DFT results

formula, case, method, remark, Cu 2p3/2 core-level binding energy relative to E_F (calibrated against one experimental peak) [eV], Cu 2p3/2 BE shift from the substrate signal [eV], "Cu 2p3/2 core-level shift excluding final-state screening, relative to the same line of the substrate [eV]", final-state component of the Cu 2p3/2 CLS (referenced to the substrate line) [eV]
clean Cu(111), "surface Cu atom (bonded to 9 Cu, and to O of the adsorbate; 0.1 Å above the adsorbate-free surface's top heavy atom; one of 2 alike) beside the adsorbed product of the step OH* → O* + H* (earlier: OH is adsorbed alone), adsorbate coverage of 1.14 per nm²", r2SCAN ΔSCF on r2SCAN+rVV10 geometries, the product may have lower forms, 932.39, -0.41, -0.11, -0.30